* the reaction H2* + F* → HF* + H* on Ru(0001) precovered with 5.9 I per nm², 1.02 nm² cell: RPBE//rev-vdW-DF2 (remark: the barrier may be too high, as the path starts above the reactants' lowest state) transition-state energy relative to the separately adsorbed reactants 0.91 eV, reverse barrier referenced to the products adsorbed separately 0.79 eV, change in apparent activation energy relative to the clean surface, both measured from the gas phase 0.63 eV
* elementary step CH3N(CH2)CH3* + O* → CH3N(CH2)CH2* + OH* on Mo(110): RPBE//rev-vdW-DF2 transition-state energy relative to the separately adsorbed reactants 1.45 eV